Computed values

We ran HSE06 on monoclinic La₂I₂Br (#12) and found that its calculated smallest direct gap is 0.88 eV.
When Na2ZnSiS4 (Pc) is calculated with HSEsol, the calculated smallest direct gap is 4.50 eV, the calculated density is 2.52 g/cm3 and the energy above the convex hull of competing phases is 26 meV atom⁻¹.
We ran HSE06 on CsZnBrCl3 (P1) and found that its calculated smallest direct gap is 3.52 eV.
We ran HSE06 on tetragonal CsRhF₄ (#140) and found that its calculated smallest direct gap is 2.55 eV.